DFT results

Crystal	System	Functional	Remark	Result
bare amorphous Al2O3	surface Al atom (bonded to 3 O, and to S of the adsorbate; level with the adsorbate-free surface's top heavy atom) beside reacted EtSH (split into C2H5S (on Al) and H (on O)), coverage 0.90 per nm²	HSE06 ΔSCF on r²SCAN+rVV10 geometries	its lab check passed, but had no case like this; one small patch, and a learned potential made the glass; other products may be lower	Al 2p3/2 binding energy shift relative to the substrate peak -0.67 eV
AlN(0001) with 3/4 ML of F (1 ML = one per top-layer Al atom)	surface Al atom (bonded to F and 3 N; 1.7 Å below the adsorbate-free surface's top heavy atom; one of 3 alike) beside intact adsorbed aniline, θ = 1.00 nm⁻²	r²SCAN ΔSCF on r²SCAN+rVV10 geometries	its lab check passed, but had no case like this; the slab has an unscreened polarization field; the slab's own field lowers the top's lines by roughly 0.55 eV against the substrate's; a bond of the surface opens	Al 2p3/2 binding energy shift relative to the substrate peak -0.33 eV; initial-state component of the Al 2p3/2 binding energy shift with respect to the substrate line -0.74 eV